Simulation summary

| Compound | Case | Functional | Remark | Result |
|---|---|---|---|---|
| XeF2 on an initially clean (10-10) surface of GaN | not dissociated, surface concentration 1.01E14 cm-2 | r2SCAN+rVV10 | at best metastable, as a reacted form is lower in r2SCAN+rVV10 | deformation energy of the surface 0.14 eV; deformation energy of the adsorbate 0.30 eV; interaction energy of the deformed adsorbate and surface -1.50 eV; nonlocal dispersion term of the adsorption energy -0.25 eV; zero-point energy change on adsorption 0.00 eV; highest harmonic wavenumber of the adsorbate 489 cm-1 |
| MoO2Cl2 adsorbed on Cl-terminated Ge(111), with one Cl on each top Ge atom | not dissociated, surface concentration 0.80E14 cm-2 | r2SCAN+rVV10 | - | deformation energy of the surface 0.00 eV; deformation energy of the adsorbate 0.00 eV; interaction energy of the deformed adsorbate and surface -0.30 eV; nonlocal dispersion term of the adsorption energy -0.21 eV; zero-point energy change on adsorption 0.01 eV; highest harmonic wavenumber of the adsorbate 1033 cm-1 |
| Ta(NtBu)(NEt2)3 adsorbed on Si(100)-(2×1), with one NH2 and one H on each dimer, and every NH2 on the same side of the row | not dissociated, surface concentration 0.42E14 cm-2 | r2SCAN+rVV10 | - | deformation energy of the surface 0.05 eV; deformation energy of the adsorbate 0.08 eV; interaction energy of the deformed adsorbate and surface -0.99 eV; nonlocal dispersion term of the adsorption energy -0.69 eV |